Computed values

SrHfO₃ perovskite with 1 Sr on Hf sites and 1 oxygen vacancy per 8 f.u., minimum-energy configuration among those sampled, fully optimized, P1 symmetry, a ≤ b ≤ c in pseudocubic notation
functional: PBEsol
remark: the same calculation in PBEsol on the r2SCAN+rVV10 structure missed its lab check
clamped-ion permittivity ε∞,a: 4.32
ε∞ along b: 4.30
high-frequency dielectric constant along c: 4.28

gaseous GeMe3(SiCl3), name: trimethyl(trichlorosilyl)germane
functional: binary-encounter-Bethe (BEB) theory on Hartree-Fock orbitals with an ωB97M-V threshold
remark: not checked against measurements
electron-impact total ionization cross section (TICS) at 70 eV: 23.4 Å²
electron-impact total ionization cross section (TICS) at 100 eV: 22.5 Å²
electron-impact total ionization cross section (TICS) at 200 eV: 17.4 Å²
electron-impact total ionization cross section (TICS) at 500 eV: 9.94 Å²
electron-impact total ionization cross section (TICS) at 1000 eV: 5.96 Å²

gaseous MnMe2, name: dimethylmanganese
functional: CCSD(T)//ωB97X-D3(BJ)
IP_vert: 8.82 eV

a Ga vacancy with added H near the interface of amorphous Al2O3 on amorphous InGa3Zn2O8, 2.2 Å into the amorphous InGa3Zn2O8 from interface 1
functional: r2SCAN
remark: one site in one model; a metastable level in HSE06; the glass itself may hold the carrier; the defect moves or rebonds away from this site; the same calculation in HSE06 missed its lab check
thermodynamic transition level ε(-1/-2) relative to the valence band maximum of amorphous InGa₃Zn₂O₈: 0.08 eV

dissociation step c-CH(SiI)CHCHCHCH(ad) → c-C5H5(ad) + SiI(ad) on the Si-terminated (011) face of MnP-structured RhSi (axis convention b < a < c)
functional: harmonic transition-state theory on RPBE//rev-vdW-DF2
remark: further bonds break past the saddle
log10 kf(200 °C) in s⁻¹: 9.4
log10 kf(300 °C) in s⁻¹: 10.1
log10 kf(400 °C) in s⁻¹: 10.6
300 °C reverse rate constant per site at unit coverages, log10(k/s⁻¹): 8.7

TiO₂ in the rutile structure with Ca on 1 of the Ti sites and F on 2 of the O sites in 16 formula units, minimum-energy configuration among those examined, symmetry P1, at zero applied stress
functional: PBEsol
remark: not checked against measurements; the rutile cell can't hold a distortion that may lower it
ω_min of the optical phonons at Γ (48-atom cell, nonanalytic term excluded): 56 cm^-1
highest zone-centre optical phonon frequency in the 48-atom cell without LO-TO splitting: 830 cm^-1

polar orthorhombic (Pca21) ZrO2 with Sr on 3.12% of the cation sites and compensating vacancies on 1.56% of the O sites, (111) film at -3% biaxial strain, one quasi-random Zr31SrO63 cell, single domain, axis 1 the long one and 3 along the polarization as counted from fluorite
functional: PBEsol
remark: not checked against measurements
elastic constant C44: 80 GPa
elastic constant C55: 84 GPa
elastic constant C66: 114 GPa

defect complex of an oxygen vacancy and an added fluorine atom near the a-SiO₂/a-InGaZnO₄ heterointerface (model 2), distance from interface 1 into the amorphous SiO₂: 0.4 Å
functional: HISS
remark: one site in one model; one charge is only metastable; includes a wider rearrangement of the stack; the same calculation in HSE06 missed its lab check
thermodynamic transition level ε(+1/0) relative to the valence band maximum of amorphous InGaZnO₄: 5.35 eV
thermodynamic transition level ε(+1/-1) relative to the valence band maximum of amorphous InGaZnO₄: 4.36 eV

gas-phase reaction Al(N(CH3)2)2(EtCp) → Al(cyclo[C(CHCH3)CHCHCHCH])(N(CH3)2) + HN(CH3)2
functional: RPBE//PBE0-D3(BJ)
remark: not checked against measurements
ΔHr(T = 298 K): 148.0 kJ mol⁻¹

wurtzite AlN co-doped with Mg (12.5% of cation sites) and Hf (12.5% of cation sites), zero external stress, random alloy modelled by one Al₃₆Mg₆Hf₆N₄₈ SQS
functional: r2SCAN+rVV10
mean Z* of N normal to the c axis: -2.60 e
mean Born effective charge of nitrogen parallel to the c axis: -2.81 e

MnP-type PtSi(010) / Cl (7.5 atoms/nm²) / MnP-type PtSi(010) stack, lower layer first, close-packed rows parallel
functional: r2SCAN
remark: this method missed its lab check; an idealized interface; the parted faces rebuild; a lower structure may exist
separation energy per unit area at the weakest plane: 0.32 J/m²

bare Ru(0001) vs. methylated a-SiO₂ as a SiOCH model (2.8 nm⁻² Si-CH₃, 1.4 nm⁻² OH), initial uptake of tricarbonyl(trimethylenemethane)ruthenium after the inhibitor benzenethiol (100 Pa; a full layer wherever it stays), P_prec = 10 Pa
functional: transition-state theory on rev-vdW-DF2//r2SCAN+rVV10 (no better than guessing on published processes)
remark: this method missed its lab check on sticking probabilities; first steps on ideal surfaces, not a film's selectivity; one patch of a glass that a learned potential made; the limits are for a further step that takes 1 s or no time; the slab may have a lower form; this approach missed its lab check on selectivity; uptake on Ru(0001) is rough; uptake on SiOCH may be too low
lower limit of the common logarithm of the Ru(0001)-to-SiOCH uptake-rate ratio at 250 °C: -2.5
lower limit of the common logarithm of the Ru(0001)-to-SiOCH uptake-rate ratio at 350 °C: -2.2
upper limit of the common logarithm of the uptake rate on Ru(0001) divided by that on SiOCH, 250 °C: -0.1
upper limit of the common logarithm of the uptake rate on Ru(0001) divided by that on SiOCH, 350 °C: 2.0

bixbyite indium oxide in Ia3̄, copper substitutional on indium, lowest-energy configuration for each charge state
functional: HSE06
remark: the supercell may bias an open shell's anisotropy; not checked against measurements
biaxial strain coefficient of the formation energy, (001) plane, tensile strain positive, charge state q = 0: 93 meV/%
strain derivative of the defect formation energy for uniaxial stress along [110] (tensile strain positive), charge state 0, minimum over defect orientations: 23 meV/%
rate of change of the formation energy with uniaxial-stress tensile strain along [110], q = 0, highest value over orientations: 40 meV/%

bare (110)-oriented molybdenum surface, surface Mo atom (bonded to 10 Mo, and to 2 C of the adsorbate; 0.2 Å above the adsorbate-free surface's top heavy atom) beside intact adsorbed benzotriazole, 0.89 nm⁻² coverage
functional: RPBE ΔSCF on r2SCAN+rVV10 geometries
remark: its lab check passed, but had no case like this
BE(Mo 3d5/2) relative to the Fermi edge with single-line experimental calibration: 227.81 eV
ΔEB(Mo 3d5/2) relative to the substrate line: -0.08 eV

baddeleyite-type hafnium oxide, tellurium substitutional on oxygen, oxygen site having 4 hafnium neighbours, mean distance 2.20 Å, excess of spin-up over spin-down worth 1 μB at charge +5 and 0 μB at charge +4, charge +4 relaxed to a metastable form
functional: r2SCAN
remark: it has rearranged away from the named sites; one charge is never the lowest (negative U); an unsure charge correction; such values missed their lab check
reorganization energy in charge state +5, from the optimized geometry of charge state +4: 0.78 eV
Huang–Rhys factor in charge state +5, starting from the geometry of charge state +4: 25
effective phonon energy at charge +5, +5/+4 configuration coordinate: 24 meV
reorganization energy in charge state +4, from the optimized geometry of charge state +5: 0.86 eV
Huang–Rhys factor in charge state +4, starting from the geometry of charge state +5: 27
effective phonon energy at charge +4, +5/+4 configuration coordinate: 25 meV

Si–N bond rupture upon H₃PO₄ attack on the silicon nitride model compound Si(OH)₃-NH₂ in aqueous media, explicit solvation by 4 further H2O, 1 mol dm⁻³ etchant, by an associative mechanism
functional: r2SCAN-D4/SMD//B3LYP-D4
remark: this method missed its lab check
reactant-complex free energy at 25 °C, referenced to the free reactants: -20.5 kJ mol⁻¹
Gibbs energy of activation Δ‡G for TS1 measured from the isolated reactants (formation of the Si-O bond, 25 °C): -8.0 kJ mol⁻¹
G_rel of the intermediate (adduct, 25 °C, separated reactants as reference): -34.4 kJ mol⁻¹
Gibbs free energy of TS2 (Si–N bond cleavage) relative to the separated reactants at 25 °C: -12.9 kJ mol⁻¹
relative free energy of the product complex (PC) at 25 °C, with the sum of the isolated reactants set to zero: -77.4 kJ mol⁻¹

amorphous In-Ga-Zn-O (In:Ga:Zn = 2:2:1), O atom (bonded to 2 In and 1 Ga; 3.98 Å from the defect) at interstitial H (charge -1; as a hydroxyl; nearest metals Ga at 2.5 Å, In at 2.7 Å, Ga at 3.2 Å, In at 3.2 Å and Ga at 3.5 Å)
functional: HSE06 on r2SCAN geometries
remark: such values missed their lab check; a learned potential made the glass; it may ionize in a larger cell; metals trap two of the electrons, and in HSE06 such forms are almost never as stable as charge +1; includes a lasting rearrangement of the glass
¹⁷O C_Q: 5.65 MHz

reaction Ru(tmm)(CO)3* → Ru(tmm)(CO)2* + CO* on Ru(0001) precovered with 3.1 tmm per nm², 1.59 nm² cell, tmm: trimethylenemethane
functional: harmonic transition-state theory on RPBE//rev-vdW-DF2
remark: getting through the layer probably has a higher barrier; may be too fast, as any rise to the separated fragments isn't counted; the reactant is unbound in this method, so this means little
log10 kf(200 °C) in s⁻¹: -28.4
log10 kf(300 °C) in s⁻¹: -21.7
log10 kf(400 °C) in s⁻¹: -17.1

Si(100)-(2×1), with one F on each dimer atom, Cl atom (in CH3AlCl; bonded to Al) of reacted AlMe2Cl (split into CH3AlClF (with F from the slab, on F) and CH3 (on Si)), coverage 0.85 per nm²
functional: r2SCAN on r2SCAN+rVV10 geometries
remark: other products may be lower
Bader charge on Cl in the ground state: -0.79 e
Bader charge of Cl with the core hole (hole charge included): -0.01 e
increase in the adsorbate's Bader electron population with the core hole (an overestimate of the charge transfer): 0.14

germanium-I, complex formed by tin on a lattice site and boron on a lattice site, at the measured lattice, charge -1, atom: B with 3 Ge at 2.12 Å and 1 Sn at 2.30 Å, part of the defect
functional: HSE06 ΔSCF on r2SCAN geometries
remark: such values missed their lab check, which had only other elements; one k-point can split like atoms by about 0.3 eV
B 1s core-level shift with respect to B_Ge in the -1 charge state: -0.18 eV

Zn-decorated Σ13 [001](320) symmetrical tilt boundary in fcc copper, dopant on Cu site, 4.34 dopant atoms/nm²
functional: LAK + Landauer transport
remark: the same calculation in r2SCAN missed its lab check on pure metals' clean boundaries; may not be converged
solute contribution to the specific grain boundary resistance: -0.004 fΩ m²
Sharvin-corrected specific resistance: 0.116 fΩ m²
⟨R⟩, average electron reflection probability: 11.9 %
Landauer conductance per unit cross-sectional area: 1.025 ×10¹⁵ S/m²

reaction Ti(CH3NCH2)* → Ti* + CH3NCH2* on Al-terminated γ-TiAl(110)
functional: harmonic transition-state theory on rev-vdW-DF2
remark: this method missed its lab check on barriers; the surface itself rearranges; a much lower path may exist
log10 kf(200 °C) in s⁻¹: -5.1
log10 kf(300 °C) in s⁻¹: -2.0
log10 kf(400 °C) in s⁻¹: 0.2
300 °C reverse rate constant per site at unit coverages, log10(k/s⁻¹): 7.4

vacancy-compensated N-doped tetragonal HfO₂ (P42/nmc), with N on 6.25% of anion sites and vacancies on 3.12% of O sites, Hf₃₂O₅₈N₄ cell at its equilibrium lattice parameters
functional: PBEsol
remark: the same calculation in r2SCAN+rVV10 missed its lab check; the tetragonal cell is distorted, and is tetragonal only on average
mean static k value at fixed strain: 36.7
lowest principal static dielectric constant at constant strain: 22.4
intermediate principal low-frequency dielectric constant at constant strain, ionic plus electronic: 36.9
largest principal static relative permittivity ε^S: 50.7

an isolated pair of neutral Nb atoms, lowest electronic state found, classical scattering by the repulsive part of the potential, by centre-of-mass energy
functional: scalar-relativistic ωB97M-V
remark: not checked against measurements
diffusion cross section at 100 eV: 4.42 Å²
diffusion cross section at 300 eV: 2.98 Å²
diffusion cross section at 1000 eV: 1.71 Å²
diffusion cross section at 3000 eV: 0.891 Å²

unsupported (101) slab of rutile SnO₂ (space group P42/mnm) containing 6 cation layers, HF uptake: 3 per 27 Å² per face
functional: one-shot HSE06 on r2SCAN+rVV10 orbitals and geometries
remark: not checked against measurements; some molecules are loosely bound and turn easily; sensitive to the arrangement of H
IP − IP_bare (each from the bulk valence band edge and averaged over both faces): 1.06 eV

orthorhombic (Pca2_1) Hf₀.₅Zr₀.₅O₂(001) ferroelectric capacitor with Mo(110) electrodes at zero bias, 8 cation planes thick, ordered alloy, bcc Mo strained to fit the film, abrupt single-domain model, polarization counted from cubic fluorite, with 1/6 O removed for each outermost cation at its top interface
functional: RPBE on r2SCAN+rVV10 geometries
remark: not checked against measurements
interface-averaged electron Schottky barrier in the up-polarized state minus that in the down-polarized state: 0.02 eV
[E(P↑) − E(P↓)]/A: -0.01 J/m²

pair of neutral Ni and Os atoms in vacuum, state: lowest found, energy reference: free atoms
functional: scalar-relativistic LDA
remark: not checked against measurements; lacks spin-orbit coupling, which matters here
interaction energy ΔE_int at 1.6 Å: 1.697 eV
interaction energy ΔE_int at 1.8 Å: -2.981 eV
interaction energy ΔE_int at 2 Å: -4.343 eV

amorphous Al2O3 with 7.2 OH per nm², reaction O-H* + MoCp2H2 → O-MoH2(C5H5)* + CpH (MoCp2H2 = bis(cyclopentadienyl)dihydridomolybdenum) at a full inhibitor layer of (dimethylamino)trimethylsilane (bound by SiMe3(NMe2) + H* → SiC3H9* + C2H7N; 2.7 per nm²), 1.11 nm² cell, gas at 10 Pa
functional: transition-state theory on HSE06-D3(BJ)//r2SCAN+rVV10
remark: not checked against measurements; from a constrained structure, not a true saddle; one patch of a glass that a learned potential made; the final products' energy is unknown; the slab has a lower form; with estimated vibrations
log10 of the net rate per site in s⁻¹ at 150 °C, ignoring competing reactions: -48.9
log10 of the net rate per site in s⁻¹ at 250 °C, ignoring competing reactions: -39.7
log10 of the net rate per site in s⁻¹ at 350 °C, ignoring competing reactions: -33.5

nickel monosilicide in Pnma, free-standing [100] NW (diameter 1.5 nm), wire stoichiometry Ni₃₈Si₃₈, 76 atoms in the 1D unit cell, temperature 300 K, axial current flow
functional: r2SCAN
remark: not checked against measurements; the k-mesh may miscount a channel
ballistic conductance Gb: 7.56 G₀
Sharvin conductance per unit cross section GSh/A: 0.332 ×10¹⁵ S/m²
Sharvin conductance per unit area relative to the bulk value: 0.512
conductivity relative to bulk at the same constant relaxation time: 0.342

reaction of H₂O₂ with Ge(OH)₃–OGe(OH)₃ (model compound for GeO₂) in water that cleaves the Ge–O linkage but not the reagent's O–O bond, explicit solvation by 3 further H2O, 1 mol dm⁻³ etchant, by an associative mechanism
functional: PBE0-D3(BJ)/SMD//B3LYP-D4
remark: this method missed its lab check
effective activation Gibbs energy at 25 °C (maximum rise above the lowest preceding minimum, reactants included): 47.7 kJ mol⁻¹
log10 k (Eyring, per bond, k in s⁻¹, 25 °C, 1 M etchant): 4.4

pair of neutral Mn and Zn atoms in vacuum, head-on approach along the lowest potential curve found, at the stated c.m. energy
functional: scalar-relativistic MP2
remark: not checked against measurements; less sure, as one determinant describes the pair poorly
distance of closest approach at 3 eV: 1.963 Å
distance of closest approach at 30 eV: 1.270 Å

Al3Sc in Pm-3m, free-standing 1.3 nm thick (110) film, 9 atomic layers, both faces Al-terminated, 300 K, current along [1-10]
functional: RPBE on rescaled r2SCAN geometries
remark: not checked against measurements
conductance per unit width in the ballistic limit (Fermi energy shifted by -0.2 eV): 7.02 G₀/nm
conductance per unit width in the ballistic limit (Fermi energy shifted by -0.1 eV): 7.94 G₀/nm
conductance per unit width in the ballistic limit (Fermi energy shifted by +0.1 eV): 7.17 G₀/nm
conductance per unit width in the ballistic limit (Fermi energy shifted by +0.2 eV): 7.41 G₀/nm